Within r2SCAN, ZnPt₁₂Fe₃ (space group P4/mmm) is found to have a mean Bader basin volume (Fe) of 9.5 Å³, a mean Bader basin volume (Pt) of 16.4 Å³ and a mean Bader basin volume (Zn) of 9.8 Å³.

ScSeO₄ (space group Pc) was studied in r2SCAN, where its mean Bader basin volume (Sc) equals 9.2 Å³, its mean Bader basin volume (Se) equals 11.4 Å³ and its mean Bader basin volume (O) equals 16.0 Å³.

Co₂Fe₃ (space group R3̄m) was studied in r2SCAN, where its mean Bader basin volume (Fe) equals 11.2 Å³ and its mean Bader basin volume (Co) equals 11.8 Å³.

Within r2SCAN, PdZrP (space group P6̄2m) is found to have a mean Bader basin volume (Zr) of 13.7 Å³, a mean Bader basin volume (Pd) of 17.0 Å³ and a mean Bader basin volume (P) of 17.4 Å³.

Cu₃Zr₂ (space group P4/nmm) was studied in r2SCAN, where its mean Bader basin volume (Zr) equals 15.9 Å³ and its mean Bader basin volume (Cu) equals 16.0 Å³.

Within r²SCAN+U, Ruddlesden-Popper Fe₃Sr₄O₁₀ is found to have a mean Bader basin volume (Sr) of 15.5 Å³, a mean Bader basin volume (Fe) of 6.7 Å³ and a mean Bader basin volume (O) of 12.4 Å³.

In₃Tm₅ (space group P6₃/mcm) was studied in r2SCAN, where its mean Bader basin volume (Tm) equals 21.2 Å³ and its mean Bader basin volume (In) equals 38.3 Å³.

Within r2SCAN, Ga₃Pt₈Ge (space group Pm) is found to have a mean Bader basin volume (Pt) of 17.4 Å³, a mean Bader basin volume (Ga) of 10.0 Å³ and a mean Bader basin volume (Ge) of 11.1 Å³.

Within r²SCAN+rVV10, Ga₂InRbCl₈ (space group P3̄) is found to have a mean Bader basin volume (Rb) of 29.8 Å³, a mean Bader basin volume (In) of 32.7 Å³, a mean Bader basin volume (Ga) of 10.9 Å³ and a mean Bader basin volume (Cl) of 32.8 Å³.

Within r²SCAN+rVV10, WOF4 (space group I4) is found to have a mean Bader basin volume (W) of 8.6 Å³, a mean Bader basin volume (O) of 13.8 Å³ and a mean Bader basin volume (F) of 14.1 Å³.

AgRu₂La₃ (space group P4/mmm) was studied in r2SCAN, where its mean Bader basin volume (La) equals 22.0 Å³, its mean Bader basin volume (Ru) equals 25.3 Å³ and its mean Bader basin volume (Ag) equals 28.4 Å³.

V₂CrS₆ (space group P2/c) was studied in r²SCAN+rVV10, where its mean Bader basin volume (Cr) equals 9.0 Å³, its mean Bader basin volume (V) equals 8.6 Å³ and its mean Bader basin volume (S) equals 23.0 Å³.